{"compound": "ordered Mg0.5Zn0.5Rh", "space_group": "P4/mmm", "system": "neutral Mg_Zn defect, 32-atom cell", "method": "r2SCAN+SOC", "density of electronic states g(E) within roughly 0.4 eV on either side of the Fermi level [states/eV per atom]": 0.724}
{"compound": "LaYOs4", "space_group": "F-43m", "method": "TM", "density of electronic states g(E) within roughly 0.4 eV on either side of the Fermi level [states/eV per atom]": 1.103}
{"compound": "PtYMg5", "space_group": "Cmcm", "system": "Cu_Pt defect, 1 in 6", "method": "HSE06", "density of electronic states g(E) within roughly 0.4 eV on either side of the Fermi level [states/eV per atom]": 0.404}
{"compound": "Cu6Ir", "space_group": "P-1", "method": "vdW-DF", "density of electronic states g(E) within roughly 0.4 eV on either side of the Fermi level [states/eV per atom]": 0.486}
{"compound": "Ag3Au2La3", "space_group": "P-62m", "system": "neutral Au_Ag defect, 24-atom cell", "method": "HSE06", "density of electronic states g(E) within roughly 0.4 eV on either side of the Fermi level [states/eV per atom]": 0.606}
{"compound": "PdSc3Ge3", "space_group": "C2/m", "method": "HISS", "density of electronic states g(E) within roughly 0.4 eV on either side of the Fermi level [states/eV per atom]": 0.305}
{"compound": "GaAu2Y3", "space_group": "P4/mmm", "method": "LDA", "density of electronic states g(E) within roughly 0.4 eV on either side of the Fermi level [states/eV per atom]": 0.694}
{"compound": "In4AgCuAu", "space_group": "P1", "method": "GAM", "density of electronic states g(E) within roughly 0.4 eV on either side of the Fermi level [states/eV per atom]": 0.371}
{"compound": "FeHfBa2O6", "space_group": "Fm-3m", "system": "Cl_O defect, 1 in 18", "method": "r2SCAN", "density of electronic states g(E) within roughly 0.4 eV on either side of the Fermi level [states/eV per atom]": 0.117, "degree of spin polarisation around EF [%]": 54.19, "net spin magnetisation per cell [μ_B]": 13, "largest local magnetic moment (spin contribution) [μ_B]": 3.657}
{"compound": "RhRuMoW", "space_group": "Pmmm", "system": "neutral Mo_Rh defect, 32-atom cell", "method": "r2SCAN", "density of electronic states g(E) within roughly 0.4 eV on either side of the Fermi level [states/eV per atom]": 0.782}
{"compound": "Hf2Nb4CN5", "space_group": "P3m1", "system": "neutral N vacancy (site 4 of 5), 48-atom cell", "method": "r2SCAN", "density of electronic states g(E) within roughly 0.4 eV on either side of the Fermi level [states/eV per atom]": 0.360}
{"compound": "Ti12AgZn3", "space_group": "P4/mmm", "method": "r2SCAN+SOC", "density of electronic states g(E) within roughly 0.4 eV on either side of the Fermi level [states/eV per atom]": 1.229}
{"compound": "Sn2In3Pd2AgCu4", "space_group": "Cm", "method": "r2SCAN", "density of electronic states g(E) within roughly 0.4 eV on either side of the Fermi level [states/eV per atom]": 0.355}
{"compound": "BiPtSe", "space_group": "P213", "system": "Pb_Bi defect, 1 in 8", "method": "r2SCAN-L", "density of electronic states g(E) within roughly 0.4 eV on either side of the Fermi level [states/eV per atom]": 0.423}
{"compound": "Ti6TaAlC4", "space_group": "P-6m2", "system": "neutral Ti vacancy (site 1 of 3), 48-atom cell", "method": "r2SCAN", "density of electronic states g(E) within roughly 0.4 eV on either side of the Fermi level [states/eV per atom]": 0.483}
{"compound": "Ni5Co5Fe2", "space_group": "C2/m", "method": "r2SCAN", "density of electronic states g(E) within roughly 0.4 eV on either side of the Fermi level [states/eV per atom]": 0.806, "degree of spin polarisation around EF [%]": -67.04, "largest local magnetic moment (spin contribution) [μ_B]": 2.986}
{"compound": "Hf3GeN2", "space_group": "P63/mmc", "system": "Sb_Ge defect, 16.7% Sb", "method": "r2SCAN", "density of electronic states g(E) within roughly 0.4 eV on either side of the Fermi level [states/eV per atom]": 0.298}
{"compound": "W2YbLiO8", "space_group": "P2/c", "system": "neutral v_W defect, 48-atom cell", "method": "v2-sregTM", "density of electronic states g(E) within roughly 0.4 eV on either side of the Fermi level [states/eV per atom]": 0.107}
{"compound": "Al8NiZr2", "space_group": "P4/mmm", "method": "LDA", "density of electronic states g(E) within roughly 0.4 eV on either side of the Fermi level [states/eV per atom]": 0.388}
{"compound": "IrGe4", "space_group": "P3121", "method": "rev-vdW-DF2", "density of electronic states g(E) within roughly 0.4 eV on either side of the Fermi level [states/eV per atom]": 0.243}
{"compound": "Al3Pt4MgCa2", "space_group": "P-4m2", "system": "Cd_Mg defect, 1 in 4", "method": "r2SCAN+D3(BJ)-ATM+SOC", "density of electronic states g(E) within roughly 0.4 eV on either side of the Fermi level [states/eV per atom]": 0.389}
{"compound": "CuAl2-type NiTa2", "space_group": "I4/mcm", "system": "Fe_Ni defect, 1 in 8", "method": "LDA", "density of electronic states g(E) within roughly 0.4 eV on either side of the Fermi level [states/eV per atom]": 0.945}
{"compound": "δ-Ni2Al3", "space_group": "P-3m1", "system": "Mn_Al defect (6-fold site), 1 in 18", "method": "AM05", "density of electronic states g(E) within roughly 0.4 eV on either side of the Fermi level [states/eV per atom]": 0.341, "degree of spin polarisation around EF [%]": 2.39, "net spin magnetisation per cell [μ_B]": 4.253, "largest local magnetic moment (spin contribution) [μ_B]": 3.474}
{"compound": "Al4Cu4Mo3", "space_group": "Cm", "system": "Au_Cu defect (site 4 of 4), 1 in 12", "method": "AM05", "density of electronic states g(E) within roughly 0.4 eV on either side of the Fermi level [states/eV per atom]": 0.536}
{"compound": "Pd13Mo3", "space_group": "Amm2", "system": "neutral v_Mo defect (next to 1 Mo and 11 Pd), 32-atom cell", "method": "r2SCAN", "density of electronic states g(E) within roughly 0.4 eV on either side of the Fermi level [states/eV per atom]": 0.928}
{"compound": "Ba2IrO6", "space_group": "P63mc", "method": "SOGGA", "density of electronic states g(E) within roughly 0.4 eV on either side of the Fermi level [states/eV per atom]": 0.598}
{"compound": "Pt2CuZn", "space_group": "R-3m", "system": "neutral Pt vacancy, 36-atom cell", "method": "PBEsol", "remark": "doubtful: it relaxed to a cell whose proportions differ from the given one's by over 8%", "density of electronic states g(E) within roughly 0.4 eV on either side of the Fermi level [states/eV per atom]": 0.480}
{"compound": "InNiO3", "space_group": "Pnma", "method": "BEEF-vdW", "density of electronic states g(E) within roughly 0.4 eV on either side of the Fermi level [states/eV per atom]": 0.273, "degree of spin polarisation around EF [%]": 22.29, "largest local magnetic moment (spin contribution) [μ_B]": 0.710}
{"compound": "TaMo10", "space_group": "C2/m", "method": "SG4", "density of electronic states g(E) within roughly 0.4 eV on either side of the Fermi level [states/eV per atom]": 0.584}
{"compound": "Al3VZr2", "space_group": "R-3m", "system": "Zn_Al defect, 1 in 12", "method": "HSE06", "density of electronic states g(E) within roughly 0.4 eV on either side of the Fermi level [states/eV per atom]": 0.600}
{"compound": "BiPt9Hf2", "space_group": "P4/mmm", "system": "neutral v_Pt defect (site 2 of 4), 24-atom cell", "method": "HISS", "density of electronic states g(E) within roughly 0.4 eV on either side of the Fermi level [states/eV per atom]": 0.279}
{"compound": "Ag7Au2", "space_group": "P-31m", "method": "HISS", "density of electronic states g(E) within roughly 0.4 eV on either side of the Fermi level [states/eV per atom]": 0.208}